Hf2Pt2S3Se5, neutral Se monovacancy (site 3 of 3) in a sheet, 36 atoms per supercell | DFT-HSE06 | calculated widest gap near the Fermi level 0.863 eV | calculated gap between filled and empty levels 0.650 eV
HfN5VZr3 (space group I4mm), (110)-oriented surface, 4.5 Å thick film | DFT-PBEsol (remark: not the ground state) | surface energy 1.5 J/m2
InGa5S6 (space group P3m1), Zn substituting for In, 1 in 4 | DD-RSH-CAM | calculated widest gap near the Fermi level 1.749 eV | largest spin moment on one atom 0.150 μB
PSb3Zr5 (space group P6_3/mcm), neutral N at an interstitial site, 36-atom supercell, referenced to the pure elements | DFT (LDA) (remark: doubtful: it includes the strain energy of another functional's geometry) | formation energy -0.5 eV
AgCu9 (space group P4/mmm), (110) surface, 7.3 Å film | vdW-DF2 | calculated band gap 0.0 eV
Ta3RuSe8 (space group Cm), Sb substituting for Se (site 3 of 4), 1 in 16 | rVV10 (remark: doubtful: it relaxed to a cell whose proportions differ from the given one's by over 8%) | substitution energy 2.1 eV
SSe7Sn2Ti2 (space group P1), neutral Se monovacancy (site 2 of 5), 36-atom supercell, referenced to the pure elements | mBEEF (remark: doubtful: it includes the strain energy of another functional's geometry) | formation energy -0.3 eV
NiPt2Ru3 (space group Cm), (010)-oriented surface, 8.1 Å thick film | DFT-PBEsol | density of states within about 0.2 eV of the Fermi level 1.481 states/eV per atom | spin polarisation near the Fermi level -3.20 % | largest spin moment on one atom 0.866 μB
C2NZr3 (space group P-3m1), (10-10)-oriented surface, 5.7 Å thick film | DFT-HSE06 | calculated band gap 0.0 eV
pyrochlore Ca2O7Ta2, Bi dopant on a Ta site, sublattice concentration 1/8 | PET-OMat-S (machine-learned potential) | substitution energy 7.6 eV
CsLiHgF6 (space group P312) | DFT-PBEsol | lowest optical phonon at the zone centre (negative if imaginary) -116.4 cm⁻¹
Ba2Sr2SO3 (space group I4/mmm) | DFT-HSE06 | calculated band gap 3.1 eV
Hf2S4Se2Zr, Sc dopant on a Zr site in a sheet, sublattice concentration 1/4 | DFT-PBEsol (remark: doubtful) | substitution energy 0.3 eV
GaMgNi2 (space group P4/mmm), (110)-oriented surface, 8.3 Å thick film | MS-PBEl | work function 4.2 eV
Ge2Si2Ti5W (space group Cmmm) | DFT-r2SCAN | lattice constant a 3.564 Å | lattice constant b 4.350 Å | lattice constant c 19.72 Å | density 6.786 g/cm³ | mean distance to the nearest neighbour 2.627 Å | shortest distance between two atoms 2.582 Å
TaMo3CN3 (space group P3m1), neutral C-on-N antisite (site 2 of 3), 32-atom cell, from the pure elements | DFT-r2SCAN | formation energy 0.7 eV